Simulation summary

α-Al2O3 [R-3c], Ca on Al's site next to Zr on Al's site, charge +2, spin 1, about C1 symmetry, nucleus: Al with 6 O at 1.80 to 2.19 Å, 2.19 Å from the atom with the most spin / PBEsol on HSE06 geometries (remark: the isotropic part lacks core polarization) / isotropic ²⁷Al hyperfine coupling a: -6.89 MHz / axial ²⁷Al hyperfine coupling b (A∥ = a + 2b): 0.09 MHz
GaN(0001) surface with 3/4 of the topmost Ga atoms terminated by OH and the remaining 1/4 by H2O, surface O atom (bonded to 2 H and Ga; donating 2 H bonds to O; level with the adsorbate-free surface's top heavy atom; one of 2 alike) beside the adsorbed product of the step O-H* + ZnEt2 → O-ZnEt* + C2H6, areal coverage of 0.95 per square nanometer / r2SCAN on r2SCAN+rVV10 geometries (remark: the slab has an unscreened polarization field; the surface is metastable, as it has a lower form; the product may have lower forms) / Bader charge of O (ground state): -1.34 e / Bader charge of O (with the core hole, counting its charge): -0.84 e / range of the initial-state O 1s shifts over the like atoms (highest less lowest): 0.08 eV
InP(110) clean surface, reaction GeH4(g) → GeH3* + H* (dissociative adsorption; GeH3 goes to the In atom and H to the P atom) at two bonded surface atoms (bare In and bare P), surface supercell of 1.47 nm² / r2SCAN+rVV10 (remark: not checked against measurements) / adsorption energy before reaction (negative if bound): -0.37 eV / reaction energy (from the separated reactants to the product): -0.41 eV / reaction energy (from the separated reactants to the product, at the best site found): -0.84 eV
monoclinic HfO2, tin–nitrogen defect pair (Sn_Hf–N_i), charge +2, spin 1/2, about C1 symmetry, nucleus: O with 4 Hf at 2.08 to 2.25 Å, 2.41 Å from the atom with the most spin / r2SCAN on HSE06 geometries (remark: in a test radical the isotropic part was over 25% off the all-electron value) / isotropic ¹⁷O hyperfine coupling a: -12.5 MHz / axial ¹⁷O hyperfine coupling b (A∥ = a + 2b): -3.65 MHz